Simulation summary

Within HISS, HgN2 (space group C2/m, no. 12) is found to have a computed band gap of 1.47 eV.
Within r2SCAN, YAlGe (space group P-62m) (remark: doubtful) is found to have a ρ(300 K) of 128.0 uOhm cm.
Within HSEsol, Rh3Pd3Zn3InGa2 (space group Cmm2, no. 35) (at p = 8 GPa) is found to have an electronic density of states near the Fermi level (within about 0.4 eV) of 0.235 states/eV per atom.
ScPS4 (space group P-1, no. 2) was studied in vdW-DF3-opt1, where its E_f equals -1.09 eV/atom.
Pb3SeO4I2 (space group Amm2) was studied in LDA (remark: doubtful: it includes the strain energy of another functional's geometry), where its E_f equals -1.22 eV/atom.
LuNbS4 (space group C2/c, no. 15) was studied in PBEsol (remark: doubtful: the gap is so narrow that the bands may be crossed or inverted), where its computed band gap equals 0.04 eV.
Within r2SCAN+SOC, CaZn (space group Cmcm) is found to have an electronic density of states near the Fermi level (within about 0.2 eV) of 0.747 states/eV per atom and a Fermi velocity averaged over the Fermi surface of 4.959 10⁵ m/s.
Li2TlAsI6 (space group R-3) (-1% uniaxial strain along [0001]) was studied in PBEsol, where its static ε_r equals 17.1.
Cd4S3Te (space group P-4m2, no. 115) was studied in PBEsol, where its min. optical phonon freq. at Γ (imag. as negative) equals 32.47 cm⁻¹, its directionally averaged lattice thermal conductivity κ_L at room temperature equals 4.481 W/m-K, its κ_ph(300 K) perpendicular to the c axis equals 5.149 W/m-K and its mean phonon thermal conductivity κ_ph at room temperature, excluding phonon-isotope scattering equals 4.575 W/m-K.
Within HSE06, Ba2SrS3 (space group P-3m1, no. 164) is found to have a computed band gap of 3.17 eV.
ZnAl6SnN8 (space group P-42m, no. 111) was studied in HISS, where its computed smallest valence-to-conduction band gap at the same k-point equals 4.256 eV.
Within SCAN, FeAl (space group Pm-3m) is found to have a magnetic moment per atom of 0.37 μB/atom.